DFT results

When SrMoO$_{3}$ (strontium molybdate(IV)) (Imma, #74) (+0.75% uniaxial strain along [001]) is calculated with PBEsol, the strain-induced change in total energy is 0.424 meV per atom and the uniaxial stress σ (positive in tension) is 1.425 GPa.

We ran PBEsol on Ag$_{2}$S$_{2}$SnTe (Cmc2$_{1}$, #36) (+1.5% uniaxial strain along [100], other dimensions held) and found that its strain-induced change in total energy is 1.215 meV per atom and its uniaxial stress σ (positive in tension) is 1.040 GPa.

We ran PET-OMat-S (machine-learned potential) on ordered Sr$_{2}$InZn$_{3}$Sn$_{1.5}$Ge$_{2.5}$ (Fmm2, #42) (-0.75% biaxial strain in the (001) plane) and found that its strain-induced change in total energy is 0.570 meV per atom and its mean in-plane stress (negative in compression) is -0.497 GPa.

We ran CHGNet 0.3.0 (machine-learned potential) on HfPdSb (P$\bar{6}$2m, #189) (-0.5% biaxial strain in the (0001) plane) and found that its strain-induced change in total energy is 0.231 meV per atom and its mean in-plane stress (negative in compression) is -0.440 GPa.

We ran PBEsol on ordered CuInSe$_{1.75}$S$_{0.25}$ (Imm2, #44) (-2.4% uniaxial strain along [010]) and found that its strain-induced change in total energy is 3.057 meV per atom and its uniaxial stress σ (positive in tension) is -1.651 GPa.

We ran GFN1-xTB (tight binding) on Bi3Se4 (R-3m) (-3% biaxial strain in the (0001) plane) (remark: doubtful: it relaxed to a cell whose proportions differ from the given one's by over 8%) and found that its strain-induced change in total energy is 11.46 meV per atom and its mean in-plane stress (negative in compression) is -2.082 GPa.

When PdCu2Te6 (P-31m) (+1% biaxial strain in the (0001) plane) is calculated with MACE-MPA-0 (machine-learned potential), the strain-induced change in total energy is 1.326 meV per atom and the mean in-plane stress (negative in compression) is 0.868 GPa.

We ran rev-vdW-DF2 on Ga$_{6}$S$_{3}$Se$_{2}$Te (P3m1, #156) (+0.5% uniaxial strain along [1-100]) and found that its strain-induced change in total energy is 0.128 meV per atom and its uniaxial stress σ (positive in tension) is 0.419 GPa.

When As$_{4}$Ga$_{6}$InP$_{3}$ (R3m, #160) (+1% biaxial strain in the (0001) plane) is calculated with PET-OMAD-S+D3(BJ) (machine-learned potential), the strain-induced change in total energy is 2.003 meV per atom and the mean in-plane stress (negative in compression) is 1.496 GPa.

When BaAg2SiSe2Te2 (Fmm2) (+2% uniaxial strain along [001]) is calculated with PBEsol, the strain-induced change in total energy is 0.723 meV per atom and the uniaxial stress σ (positive in tension) is 0.429 GPa.

We ran PET-OMAD-S (machine-learned potential) on Mg$_{2}$Ni$_{2}$Si$_{3}$ (C2/m, #12) (+2% uniaxial strain along [100]) and found that its strain-induced change in total energy is 2.759 meV per atom and its uniaxial stress σ (positive in tension) is 3.057 GPa.

We ran PET-OMAD-S (machine-learned potential) on AlSc$_{2}$ (P6$_{3}$/mmc, #194) (+1% biaxial strain in the (10-10) plane) and found that its strain-induced change in total energy is 1.651 meV per atom and its mean in-plane stress (negative in compression) is 1.303 GPa.

We ran rev-vdW-DF2 on F$_{6}$HPd (C2/m, #12) (+1.5% biaxial strain in the (001) plane, other dimensions held) and found that its strain-induced change in total energy is -0.532 meV per atom and its mean in-plane stress (negative in compression) is 0.541 GPa.

We ran SevenNet-0 (machine-learned potential) on CCo$_{2}$MgRu (P4/mmm, #123) (-3% biaxial strain in the (001) plane) and found that its strain-induced change in total energy is 23.76 meV per atom and its mean in-plane stress (negative in compression) is -11.74 GPa.

When CuAl2-type dimolybdenum boride (+3% biaxial strain in the (100) plane) is calculated with MACE-MPA-0 (machine-learned potential), the strain-induced change in total energy is 30.28 meV per atom and the mean in-plane stress (negative in compression) is 12.59 GPa.

When Mg$_{2}$O$_{5}$Sc$_{2}$ (P6$_{3}$/mmc, #194) (-1.5% uniaxial strain along [1-100]) is calculated with r2SCAN, the strain-induced change in total energy is 1.389 meV per atom and the uniaxial stress σ (positive in tension) is -2.229 GPa.

When Te (tellurium) (P3$_{1}$21, #152) (+2.4% uniaxial strain along [0001]) is calculated with PBEsol (remark: doubtful: it relaxed to a cell whose proportions differ from the given one's by over 8%), the strain-induced change in total energy is 3.309 meV per atom and the uniaxial stress σ (positive in tension) is 1.413 GPa.

We ran PBEsol on wurtzite indium arsenide (P6$_{3}$mc, #186) (+3% uniaxial strain along [0001]) and found that its strain-induced change in total energy is 7.029 meV per atom and its uniaxial stress σ (positive in tension) is 2.832 GPa.

When Pb$_{5}$Se$_{6}$Sn (P$\bar{3}$m1, #164) (+3% biaxial strain in the (11-20) plane) is calculated with r2SCAN, the strain-induced change in total energy is 14.92 meV per atom and the mean in-plane stress (negative in compression) is 2.641 GPa.

When ordered Cd$_{0.25}$Hg$_{0.25}$Zn$_{0.5}$S (I$\bar{4}$2m, #121) (-1% uniaxial strain along [001]) is calculated with PET-MAD-S 1.6 (machine-learned potential), the strain-induced change in total energy is 0.230 meV per atom and the uniaxial stress σ (positive in tension) is -0.338 GPa.

We ran MACE-MPA-0 (machine-learned potential) on Cd5ZnS3Se3 (P3m1) (-0.75% biaxial strain in the (10-10) plane) and found that its strain-induced change in total energy is 0.645 meV per atom and its mean in-plane stress (negative in compression) is -0.503 GPa.

When CHf$_{3}$N$_{2}$Zr (R3m, #160) (+1.5% uniaxial strain along [11-20]) is calculated with PET-OMAD-S (machine-learned potential), the strain-induced change in total energy is 2.775 meV per atom and the uniaxial stress σ (positive in tension) is 4.389 GPa.

When Fe$_{3}$Ni (P2/m, #10) (+2% uniaxial strain along [100]) is calculated with SevenNet-l3i5 (machine-learned potential), the strain-induced change in total energy is 3.327 meV per atom and the uniaxial stress σ (positive in tension) is 4.410 GPa.

When Al$_{5}$AsGaP$_{5}$ (P3m1, #156) (-3.6% biaxial strain in the (0001) plane, other dimensions held) is calculated with GFN1-xTB (tight binding), the strain-induced change in total energy is 33.33 meV per atom and the mean in-plane stress (negative in compression) is -7.477 GPa.

When TiS$_{3}$ (titanium trisulfide) (P2$_{1}$/m, #11) (+1.5% shear strain between [010] and [001]) is calculated with SCAN+rVV10, the strain-induced change in total energy is -0.726 meV per atom and the shear stress is -0.037 GPa.

When Au$_{4}$In$_{3}$Sb$_{3}$ (P3m1, #156) (+2% biaxial strain in the (0001) plane, other dimensions held) is calculated with SevenNet-l3i5 (machine-learned potential), the strain-induced change in total energy is 8.246 meV per atom and the mean in-plane stress (negative in compression) is 2.459 GPa.

We ran SCAN+rVV10 on Ag$_{2}$SiTe$_{3}$ (Imm2, #44) (-1.5% uniaxial strain along [100]) and found that its strain-induced change in total energy is 0.799 meV per atom and its uniaxial stress σ (positive in tension) is -0.597 GPa.

We ran PET-OMat-S (machine-learned potential) on Se$_{4}$Ti$_{3}$ (C2/m, #12) (+1.5% uniaxial strain along [001]) and found that its strain-induced change in total energy is 0.926 meV per atom and its uniaxial stress σ (positive in tension) is 0.978 GPa.

We ran PET-OMat-S+D3(BJ) (machine-learned potential) on orpiment (arsenic trisulfide) (-1% biaxial strain in the (010) plane) and found that its strain-induced change in total energy is 1.322 meV per atom and its mean in-plane stress (negative in compression) is -0.963 GPa.

We ran EAM (force field) on B2 iron monoaluminide (+1.6% biaxial strain in the (111) plane, other dimensions held) and found that its strain-induced change in total energy is 4.046 meV per atom and its mean in-plane stress (negative in compression) is 2.854 GPa.

We ran SevenNet-0+D3(BJ) (machine-learned potential) on ZnIn$_{2}$Se$_{4}$ (zinc indium selenide) (R3m, #160) (+3% biaxial strain in the (0001) plane, other dimensions held) and found that its strain-induced change in total energy is 13.53 meV per atom and its mean in-plane stress (negative in compression) is 2.618 GPa.

When coloradoite (mercury telluride) (-2% biaxial strain in the (110) plane) is calculated with B1WC, the strain-induced change in total energy is 6.500 meV per atom and the mean in-plane stress (negative in compression) is -1.452 GPa.